Simulation summary

DFT-PBE predicts that the TaC gate on 2.5 nm HfO2 with a 0.5 nm SiO2 interfacial layer, 3 N in the oxygen plane and 4 Ir in the plane of contact has a work per unit area to separate the interface into two free surfaces of 3.61 J/m^2.
DFT-PBEsol predicts that Y3Si5 on Si, doped to 2.5 × 10²⁰ cm⁻³ has a work per unit area to separate the interface into two free surfaces of 2.84 J/m^2.
DFT-PBEsol predicts that the high-k/metal gate stack of TiN, 1.9 nm HfO2 and 0.7 nm interfacial SiO2 whose cap plane contains 3 Zr, oxygen plane 3 N and contact plane 4 Ga has a work per unit area to separate the interface into two free surfaces of 5.18 J/m^2.
DFT-PBE predicts that the TiC-gated HfO2/SiO2 bilayer (1.8 nm/0.7 nm) containing 1 cap-plane Al, 2 oxygen-plane N and 4 contact-plane Al atoms has a work per unit area to separate the interface into two free surfaces of 6.04 J/m^2.
DFT-PBEsol gives the NiSi2–Si junction (type A, Pt layer first, doping density N = 3 × 10²⁰ cm⁻³) a work per unit area to separate the interface into two free surfaces of 2.23 J/m^2.
PBEsol rigid separation predicts that WC on 2.8 nm HfO2 and 0.4 nm SiO2, oxygen plane with 1 N, contact plane with 2 Pt has a work per unit area to separate the interface into two free surfaces of 4.58 J/m^2.
DFT-PBEsol gives the B-type CoSi2 contact to 3 × 10²⁰ cm⁻³ doped Si with 1/3 monolayer of Al in atomic plane 1 a work per unit area to separate the interface into two free surfaces of 3.10 J/m^2 and a penetration of E_F into the bands of the slab of 0.00 eV.